RuPt4Pd in P4/mmm by PBEsol+DMFT -> maximum PM-phase persistent d-shell moment 0.218 μB, largest equal-time local magnetic moment of any d shell 1.610 μB, quasiparticle mass renormalization 1.080
Fe₃Ge in Fm3̄m, #225 by PBEsol+DMFT -> maximum PM-phase persistent d-shell moment 2.362 μB, largest equal-time local magnetic moment of any d shell 2.615 μB
NiPt₄ in I4/m, #87, (1 1 0) face, 8.6 Å film by PBEsol+DMFT -> maximum PM-phase persistent d-shell moment 0.501 μB, largest equal-time local magnetic moment of any d shell 1.068 μB, quasiparticle mass renormalization 1.370
Cs2InCrI5Cl in I4mm by PBEsol+DMFT (remark: not the ground state) -> maximum PM-phase persistent d-shell moment 3.494 μB, largest equal-time local magnetic moment of any d shell 3.664 μB
BaCu2O3 in P2/m by PBEsol+DMFT -> maximum PM-phase persistent d-shell moment 0.790 μB, largest equal-time local magnetic moment of any d shell 0.920 μB
MnPbTeO6 in P312 by PBEsol+DMFT (remark: not the ground state) -> maximum PM-phase persistent d-shell moment 2.959 μB, largest equal-time local magnetic moment of any d shell 3.158 μB
PdSrF₆ in R3̄, #148, neutral F vacancy (VF), 32-atom cell by PBEsol+DMFT -> maximum PM-phase persistent d-shell moment 0.924 μB, largest equal-time local magnetic moment of any d shell 1.184 μB
Ga₂MnSbO₈ in Cmmm, #65, substitutional Zn on the Ga site (ZnGa), 1 in 4 by PBEsol+DMFT -> maximum PM-phase persistent d-shell moment 2.655 μB, largest equal-time local magnetic moment of any d shell 2.968 μB
Pd₂ZrHfGe₄ in P4mm, #99 by PBEsol+DMFT -> maximum PM-phase persistent d-shell moment 0.039 μB, largest equal-time local magnetic moment of any d shell 0.756 μB, quasiparticle mass renormalization 1.018
NiRuTa₂Si₂ in R3m, #160 by PBEsol+DMFT -> maximum PM-phase persistent d-shell moment 0.000 μB, largest equal-time local magnetic moment of any d shell 1.453 μB
V₂WNbS₈ in P3m1, #156 by PBEsol+DMFT -> maximum PM-phase persistent d-shell moment 0.530 μB, largest equal-time local magnetic moment of any d shell 1.828 μB
Al₂CuCo in Fm3̄m, #225, (1 1 0) face, 10.2 Å film by PBEsol+DMFT -> maximum PM-phase persistent d-shell moment 0.343 μB, largest equal-time local magnetic moment of any d shell 1.363 μB, quasiparticle mass renormalization 1.416